Calculated properties

| crystal | symmetry | case | theory | remark | r$_{min}$(Ar–Mo), charge state q = -2 [angstrom] |
|---|---|---|---|---|---|
| α-MoO$_3$ | Pnma, orthorhombic | Ar at an interstitial site (Ar$_\text{i}$) | HSE06 | the guest may have taken a host atom's site; this charge state isn't settled | 2.60 |